Computed values

formula  symmetry  method  energy relative to the I-4 phase [meV atom⁻¹]
AlPS$_{4}$  P222  r2SCAN+D3(BJ)  18.33